- bixbyite In2O3, Ni-for-In substitution, charge 0, spin 1/2, on the In site with 6 O at a mean 2.18 Å, about Ci symmetry, nucleus: In with 6 O at 2.12 to 2.24 Å, 3.79 Å from the atom with the most spin, mean of 2 alike: hybrid DFT (HSE06) (remark: the isotropic part lacks core polarization) isotropic hyperfine coupling constant a_iso for ¹¹⁵In 24.9 MHz, anisotropic ¹¹⁵In hyperfine interaction constant b (A∥ = a + 2b) -0.28 MHz
- surface reaction Mo(C2H5)I3_ads → MoI3_ads + C2H5_ads over Mo(110): harmonic transition-state theory on RPBE//rev-vdW-DF2 (remark: a bond is so stretched that an adsorbate may be little more than its pieces; the barrier may be too low, as DFT didn't follow the whole path) common logarithm of the rate constant of the back reaction in s⁻¹ per site, at 300 °C and unit coverages 5.7
- amorphous SiO2 with 2.1 OSiMe3 and 2.1 OH per nm², surface C atom (bonded to 3 H, and to C of the adsorbate; 0.3 Å below the adsorbate-free surface's top heavy atom) beside reacted acetic acid (turned into C3H7O2 (with CH3 from the slab, on Si)), coverage 0.69 per nm²: r2SCAN+rVV10 (remark: one small patch, and a learned potential made the glass; the surface is metastable, as it has a lower form; other products may be lower) C–H bond length 1.09 angstrom, bond distance r(C–C) to the adsorbate 1.52 angstrom
- 3R-stacked bilayer MoS2 (AbA BcB), under a vertical pressure of 2 GPa, sites lettered from the bottom, anions in capitals: r2SCAN+rVV10 (remark: not checked against measurements) transferred electron density Δn (bottom layer → top layer) 2.81 ×10¹² cm⁻²
- H-passivated Si(001)-(2×1), reaction SiH4(g) + H* → SiH3* + H2(g) (exchange with a surface group; the molecule's Si atom gives one of its own H atoms to the leaving group, and takes the surface's) at a surface Si atom, 2.36 nm² cell: r2SCAN+rVV10 ΔZPE‡ (transition state minus adsorbed state) -0.13 eV, zero-point correction to ETS, with the separated reactants as the zero of energy -0.09 eV, ZPE correction to the adsorption energy of the unreacted adsorbed state 0.04 eV, ΔZPE of reaction (separated reactants → separated products) -0.10 eV
- TiN (100), bare, tricarbonyl(1,3-cyclohexadiene)ruthenium adsorbed on a full inhibitor layer of acetylacetone (enol) (bound by Hacac → C5H7O2* + ½ H2; 3.4 per nm²), less one molecule per cell,, 1.78 nm² cell, gas at 10 Pa: transition-state theory on optB88-vdW//r2SCAN+rVV10 (remark: not checked against measurements; its electronic state is in doubt; with estimated vibrations) log10 of the equilibrium site occupancy (fraction of sites) by the intact molecule at 250 °C, neglecting reactions -9.5
- rutile SnO2 [P42/mnm], Ca on Sn's site: DD-RSH-CAM lower end of the stable charge-state range -2 e
- amorphous Al2O3 with 7.2 OH per nm², reaction O-H* + MoO2Cl2 → O-MoO2Cl* + HCl at a full inhibitor layer of iodoethane (bound by EtI + H* → C2H5* + HI; 4.5 per nm²), less one molecule per cell,, 1.11 nm² cell, gas at 10 Pa: transition-state theory on optB88-vdW//r2SCAN+rVV10 (remark: not checked against measurements; one patch of a glass that a learned potential made; the slab has a lower form; with estimated vibrations) log10(net TOF / s⁻¹) at 250 °C, without competing reactions 3.4, log10(net TOF / s⁻¹) at 400 °C, without competing reactions 2.5, log10(net TOF / s⁻¹) at 550 °C, without competing reactions 1.9
- otherwise H-passivated Si(001)-2×1 surface with Ge as the topmost atomic layer, reaction GeH2* → Ge* + H2(g) (elimination from an adsorbed fragment; the group's H leaves with one of its own H atoms) bridging neighbouring atoms of two dimers in one row (Ge and Ge), 2.36 nm² cell: r2SCAN+rVV10 (remark: not checked against measurements; a lower path may exist) Ea 1.63 eV, reverse reaction barrier relative to the adsorbed product state 1.09 eV
- gaseous CS2⁻, doublet, anion of: carbon disulfide: ωB97X-D3(BJ) Hirshfeld charge q(C) -0.22 e, Hirshfeld (stockholder) charge of each S atom -0.39 e, Hirshfeld Nα − Nβ for the C atom 0.51, integrated spin density on each S atom (Hirshfeld partitioning) 0.24
- β-Si3N4 [P6_3/m], Si vacancy, net spin 1 μB at charge -1 and 0 μB at charge -2: DD-r2SCAN mass-weighted atomic displacement between the relaxed -1 and -2 charge states 1.43 amu^½ Å, largest atomic displacement between the -1 and -2 charge states 0.24 angstrom
- wet-etch step in which aqueous H2PO4⁻ breaks the Si-O bond of the SiO2 cluster model Si(OH)3-OSiH3, 3 further explicit waters, etchant at 1 mol/L, associative path: LC-ωPBE-D3(BJ)/SMD//B3LYP-D4 (remark: this method missed its lab check; in ωB97M-V/SMD it lies below a neighboring minimum, so is no barrier from that side) TS3 free energy vs. free reactants (Si-O bond rupture, 25 °C) 64.2 kJ mol⁻¹